Calculated properties

near-interface N dangling bond with two Si back bonds for Si₃N₄ on polar-oriented GaN, 1.8 Å into the amorphous Si3N4 from interface 2, the N face, (000-1), of GaN against Si3N4, total charge +1, reaction: among the atoms of N-H + H on an anion, a step that breaks N-H, N-Si and N-H and forms N-H, N-Si and N-H; DFT-r2SCAN (remark: one path at one site in one model; a more direct path may be much lower; more than one step, with one saddle converged; not checked against measurements); energy of the transition state relative to the neutral dangling bond alone, H2 in the gas and a hole at the valence edge of GaN: -2.34 eV